With rev-vdW-DF2, we obtain for one zirconium atom incorporated on the titanium sublattice of TiSi at 0.8 Å below the Si/Ti-terminated (210) face (b shortest, a longest axis (b < c < a)) (remark: this method missed its lab check on pure metals) an energy to replace one titanium atom with zirconium using the elemental solids as reservoirs of -0.17 eV and an energy of segregation from the corresponding site 5.1 Å deep to this site (negative if favorable) of -0.14 eV.